crystal; symmetry; functional; calculated VBM–CBM gap [eV]
FeCo4Pd; P6/mmm, no. 191; HSE06 hybrid DFT; 0.00
AlB5N6; P3m1, no. 156; vdW-DF-cx; 3.35